When CaIn2P2 (space group P63/mmc) is calculated with r2SCAN+rVV10 (remark: without LO-TO splitting), the highest phonon wavenumber at q = 0 (without LO–TO splitting) is 308 cm-1.
We ran r2SCAN on NbScO4 (space group I41/amd, No. 141) (remark: without LO-TO splitting) and found that its highest phonon wavenumber at q = 0 (without LO–TO splitting) is 930 cm-1.
When K2(ClF4)(HF2) (space group P-1) is calculated with HSE06 (remark: without LO-TO splitting), the highest phonon wavenumber at q = 0 (without LO–TO splitting) is 1339 cm-1.
We ran r2SCAN on FeAsTe (space group P21/c, No. 14) (remark: without LO-TO splitting) and found that its highest phonon wavenumber at q = 0 (without LO–TO splitting) is 324 cm-1.